DFT (r2SCAN) gives tetragonal NaZnP in P4/nmm, No. 129 a single-axis rms displacement u_rms (Na, 298 K) of 0.131 Å, a single-axis rms displacement u_rms (Zn, 298 K) of 0.104 Å and a single-axis rms displacement u_rms (P, 298 K) of 0.093 Å.

DFT (r2SCAN) gives orthorhombic ordered Sc0.5Al0.5N in Pmc21, No. 26 a single-axis rms displacement u_rms (Sc, 298 K) of 0.067 Å, a single-axis rms displacement u_rms (Al, 298 K) of 0.065 Å and a single-axis rms displacement u_rms (N, 298 K) of 0.071 Å.

DFT (r2SCAN) predicts that monoclinic RbSmP4O12 in C2/c, No. 15 has a single-axis rms displacement u_rms (Rb, 298 K) of 0.165 Å, a single-axis rms displacement u_rms (Sm, 298 K) of 0.076 Å, a single-axis rms displacement u_rms (P, 298 K) of 0.082 Å and a single-axis rms displacement u_rms (O, 298 K) of 0.109 Å.

DFT (r2SCAN) predicts that BaCaAl4O8 in Imm2 has a single-axis rms displacement u_rms (Ba, 298 K) of 0.092 Å, a single-axis rms displacement u_rms (Ca, 298 K) of 0.084 Å, a single-axis rms displacement u_rms (Al, 298 K) of 0.068 Å and a single-axis rms displacement u_rms (O, 298 K) of 0.088 Å.

DFT (r2SCAN) gives tetragonal Ti2Pt2GaSb in I-42d, No. 122 a single-axis rms displacement u_rms (Ti, 298 K) of 0.067 Å, a single-axis rms displacement u_rms (Pt, 298 K) of 0.065 Å, a single-axis rms displacement u_rms (Ga, 298 K) of 0.074 Å and a single-axis rms displacement u_rms (Sb, 298 K) of 0.066 Å.

DFT (r2SCAN) gives trigonal Cs2SnAs2O6 in P-3m1, No. 164 a single-axis rms displacement u_rms (Cs, 298 K) of 0.152 Å, a single-axis rms displacement u_rms (Sn, 298 K) of 0.091 Å, a single-axis rms displacement u_rms (As, 298 K) of 0.093 Å and a single-axis rms displacement u_rms (O, 298 K) of 0.109 Å.

DFT (r2SCAN) gives Zr3WN6 in Cmc21 a single-axis rms displacement u_rms (Zr, 298 K) of 0.061 Å, a single-axis rms displacement u_rms (W, 298 K) of 0.054 Å and a single-axis rms displacement u_rms (N, 298 K) of 0.073 Å.

DFT (r2SCAN) gives tetragonal MgAs2O4 in P42/mbc, No. 135 a single-axis rms displacement u_rms (Mg, 298 K) of 0.084 Å, a single-axis rms displacement u_rms (As, 298 K) of 0.086 Å and a single-axis rms displacement u_rms (O, 298 K) of 0.099 Å.

DFT (r2SCAN) predicts that monoclinic ordered Rb0.5Li0.5F in C2/c, No. 15 has a single-axis rms displacement u_rms (Rb, 298 K) of 0.136 Å, a single-axis rms displacement u_rms (Li, 298 K) of 0.125 Å and a single-axis rms displacement u_rms (F, 298 K) of 0.146 Å.

DFT (r2SCAN) predicts that cubic Mn2VGa in Fm-3m, No. 225 has a single-axis rms displacement u_rms (Mn, 298 K) of 0.081 Å, a single-axis rms displacement u_rms (V, 298 K) of 0.073 Å and a single-axis rms displacement u_rms (Ga, 298 K) of 0.082 Å.

DFT (r2SCAN) predicts that trigonal BaGeV2O8 in P-3, No. 147 has a single-axis rms displacement u_rms (Ba, 298 K) of 0.112 Å, a single-axis rms displacement u_rms (Ge, 298 K) of 0.075 Å, a single-axis rms displacement u_rms (V, 298 K) of 0.077 Å and a single-axis rms displacement u_rms (O, 298 K) of 0.106 Å.

DFT (r2SCAN) gives tetragonal TlEuMo2O8 in P4/nnc, No. 126 a single-axis rms displacement u_rms (Tl, 298 K) of 0.174 Å, a single-axis rms displacement u_rms (Eu, 298 K) of 0.080 Å, a single-axis rms displacement u_rms (Mo, 298 K) of 0.085 Å and a single-axis rms displacement u_rms (O, 298 K) of 0.115 Å.

r²SCAN+U gives cubic manganese(II) nitrate in Pa-3, No. 205 a single-axis rms displacement u_rms (Mn, 298 K) of 0.139 Å, a single-axis rms displacement u_rms (N, 298 K) of 0.131 Å and a single-axis rms displacement u_rms (O, 298 K) of 0.161 Å.

DFT (r2SCAN) predicts that trigonal discandium carbide in P-3m1, No. 164 has a single-axis rms displacement u_rms (Sc, 298 K) of 0.076 Å and a single-axis rms displacement u_rms (C, 298 K) of 0.081 Å.

DFT (r2SCAN) predicts that orthorhombic LiNdP4N8 in Pnma, No. 62 has a single-axis rms displacement u_rms (Li, 298 K) of 0.095 Å, a single-axis rms displacement u_rms (Nd, 298 K) of 0.068 Å, a single-axis rms displacement u_rms (P, 298 K) of 0.052 Å and a single-axis rms displacement u_rms (N, 298 K) of 0.069 Å.

DFT (r2SCAN) gives rhombohedral SrZr(BO3)2 in R-3, No. 148 a single-axis rms displacement u_rms (Sr, 298 K) of 0.095 Å, a single-axis rms displacement u_rms (Zr, 298 K) of 0.071 Å, a single-axis rms displacement u_rms (B, 298 K) of 0.080 Å and a single-axis rms displacement u_rms (O, 298 K) of 0.098 Å.

r²SCAN+rVV10 predicts that rhombohedral Bi6MnTe10 in R-3m, No. 166 has a single-axis rms displacement u_rms (Bi, 298 K) of 0.119 Å, a single-axis rms displacement u_rms (Mn, 298 K) of 0.123 Å and a single-axis rms displacement u_rms (Te, 298 K) of 0.109 Å.

r²SCAN+rVV10 gives SrCaMgAs2 in Cmc21 a single-axis rms displacement u_rms (Sr, 298 K) of 0.113 Å, a single-axis rms displacement u_rms (Ca, 298 K) of 0.100 Å, a single-axis rms displacement u_rms (Mg, 298 K) of 0.100 Å and a single-axis rms displacement u_rms (As, 298 K) of 0.095 Å.

DFT (r2SCAN) predicts that CaFe2As2 in I4/mmm has a single-axis rms displacement u_rms (Ca, 298 K) of 0.125 Å, a single-axis rms displacement u_rms (Fe, 298 K) of 0.104 Å and a single-axis rms displacement u_rms (As, 298 K) of 0.104 Å.

DFT (r2SCAN) predicts that orthorhombic Li2PdP2O7 in Imma, No. 74 has a single-axis rms displacement u_rms (Li, 298 K) of 0.138 Å, a single-axis rms displacement u_rms (Pd, 298 K) of 0.101 Å, a single-axis rms displacement u_rms (P, 298 K) of 0.097 Å and a single-axis rms displacement u_rms (O, 298 K) of 0.113 Å.

DFT (r2SCAN) predicts that Heusler Fe2TiSn in Fm-3m has a single-axis rms displacement u_rms (Fe, 298 K) of 0.073 Å, a single-axis rms displacement u_rms (Ti, 298 K) of 0.070 Å and a single-axis rms displacement u_rms (Sn, 298 K) of 0.068 Å.

DFT (r2SCAN) predicts that orthorhombic BaIn2 in Imma, No. 74 has a single-axis rms displacement u_rms (Ba, 298 K) of 0.116 Å and a single-axis rms displacement u_rms (In, 298 K) of 0.110 Å.

DFT (r2SCAN) gives monoclinic Zr2Ti2C3 in C2/m, No. 12 a single-axis rms displacement u_rms (Zr, 298 K) of 0.052 Å, a single-axis rms displacement u_rms (Ti, 298 K) of 0.054 Å and a single-axis rms displacement u_rms (C, 298 K) of 0.062 Å.

DFT (r2SCAN) predicts that NaHF2 in R-3m has a single-axis rms displacement u_rms (Na, 298 K) of 0.144 Å, a single-axis rms displacement u_rms (H, 298 K) of 0.169 Å and a single-axis rms displacement u_rms (F, 298 K) of 0.152 Å.